Computed values

Formula  Symmetry  Theory  ΔEf [eV per atom]
Li3Cr3S4I4  R3m  r2SCAN  -0.96